Task: estimate the MACE-MPA-0 (machine-learned potential) result for HgPd₅ [C2/m, no. 12].
Answer: highest zone-center phonon frequency of the computed cell 188.7 cm^-1

Task: estimate the r2SCAN meta-GGA result for BaCaSb [I4/mmm].
Answer: highest zone-center phonon frequency of the computed cell 215.8 cm^-1

Q: What does PET-OMAD-S (machine-learned potential) give for AgAlTi₂ [P4/mmm, no. 123]?
A: The highest zone-center phonon frequency of the computed cell is 313.9 cm^-1 and the excess enthalpy over a mechanical mixture of P4/mmm TiAl and P4/mmm TiAg is -6.138 meV/atom.

Q: What does r2SCAN meta-GGA give for ZnMn₃S₂Te₂ [Pm, no. 6] ([001]–[010] shear strain: +1.2%) (remark: doubtful: the differences between the cells may be largely numerical noise or rounding)?
A: The highest zone-center phonon frequency of the computed cell is 314.6 cm^-1.